Calculated properties

RuCu (space group #141)
functional: r²SCAN
formation energy: 0.24 eV/atom

ordered CdS0.75Te0.25 (space group #160)
functional: HSE
formation energy: -0.70 eV/atom

CaCdNH (space group P63mc)
functional: SevenNet-0 (machine-learned potential)
formation energy: -0.29 eV/atom

HfZr2CN2 (space group Immm)
functional: HSE
remark: doubtful: it includes the strain energy of another functional's geometry
formation energy: -1.62 eV/atom

Ni6Cu2C (space group Fm-3m)
functional: revTPSS
formation energy: 0.03 eV/atom

ZrNbF6 (space group Fm-3m)
functional: TPSS
remark: doubtful: it includes the strain energy of another functional's geometry
formation energy: -2.93 eV/atom

Ca2PtO4 (space group #55)
functional: r²SCAN+rVV10
remark: doubtful: it includes the strain energy of another functional's geometry
formation energy: -2.28 eV/atom

CsCaBN2 (space group #119)
functional: RPA@r²SCAN
formation energy: -0.48 eV/atom

cubic trilithium antimonide
functional: GGA-PBEsol
formation energy: -0.65 eV/atom

Si7Ge5P16 (space group P1)
functional: r²SCAN+D3(BJ)-ATM
remark: doubtful: it includes the strain energy of another functional's geometry
formation energy: 0.04 eV/atom

Ag2HgPbSe2Te2 (space group #42)
functional: vdW-DF3-opt1
formation energy: -0.04 eV/atom

ordered Ga0.8Al0.2N (space group #82)
functional: DFT-LDA
formation energy: -0.99 eV/atom

Mo4RuAlN2 (space group #187)
functional: r²SCAN
formation energy: -0.18 eV/atom

LiZrIrNi (space group #216)
functional: GGA-PBEsol
formation energy: -0.40 eV/atom

SbSO3F (space group #11)
functional: N12
formation energy: -1.49 eV/atom

Ta3Ga (space group #223)
functional: MS2
remark: doubtful: it includes the strain energy of another functional's geometry
formation energy: -0.11 eV/atom

Ag2InGaGeO6 (space group #5)
functional: HSE
formation energy: -1.27 eV/atom

BaAu2Ge2 (space group #139)
functional: mBEEF
formation energy: -0.61 eV/atom

ordered YTe0.5S0.5 (space group #194)
functional: r²SCAN
formation energy: -1.98 eV/atom

HfRuI6 (space group P-31m)
functional: vdW-DF
formation energy: -0.93 eV/atom

Ag3Y6Al2In (space group Immm)
functional: HSE
formation energy: -0.47 eV/atom

Sr2GaO4 (space group #139)
functional: GGA-PBEsol
formation energy: -2.29 eV/atom

VRuFe4 (space group #216)
functional: TM
remark: doubtful
formation energy: 0.02 eV/atom

SrNi2In3 (space group #191)
functional: WC
formation energy: -0.25 eV/atom